First-principles data

When triclinic SrPb2(PF6)F5 (P1) is calculated with r2SCAN+rVV10, the magnetic moment is 0.0 μB per atom.
When rhombohedral Na2La2HgO5 (R-3m) is calculated with r2SCAN, the magnetic moment is 0.0 μB per atom.
We ran r2SCAN on tetragonal SrPdSn3 (I4mm) and found that its magnetic moment is 0.0 μB per atom.
When orthorhombic CsMgH3 (Pmmn) is calculated with r2SCAN, the magnetic moment is 0.0 μB per atom.